First-principles data

* reaction (CH$_{3}$)$_{3}$CNH$_{2}$* + O* → CH$_{3}$C(CH$_{2}$)(CH$_{3}$)NH$_{2}$* + OH* on the Mo(110) surface: rev-vdW-DF2 (remark: not checked against measurements) reaction energy relative to isolated adsorbed species, without coadsorbate interactions 0.55 eV
* bare Ru(0001), reaction HfCl4 → HfCl4* (between the inhibitors) at a full inhibitor layer of ethanol (bound by EtOH → C2H5O* + ½ H2; 5.7 per nm²), 1.57 nm² cell: rev-vdW-DF2//r2SCAN+rVV10 (remark: not checked against measurements; the inhibitors move aside, over an unknown barrier) reaction energy with the products still adsorbed, referenced to the separated reactants -1.60 eV